crystal & case & functional & remark & ΔE_ads for the molecularly adsorbed state (negative = stable) [eV] \\
\hline
TiN(111), with a full layer of O in the places of the next N, and H on one O in three, carrying the product of O-H* + CoCp(CO)2 → O-Co(CO)2* + CpH & H2 adsorbed, supercell area of 0.93 nm² & RPBE//r²SCAN+rVV10 & not checked against measurements; includes a rearrangement of the surface; the precursor's own reaction is doubtful & -0.07 \\